Calculated properties

Task: estimate the r2SCAN result for Mg₂Y₃In (space group P3̄m1, no. 164).
Answer: cell volume per atom 27.0 Å^3/atom

Task: estimate the PBEsol result for a (1 0 0) slab of In₈Se (space group I4/mmm, no. 139) (thickness t = 11.3 Å).
Answer: surface energy γ 0.42 J/m^2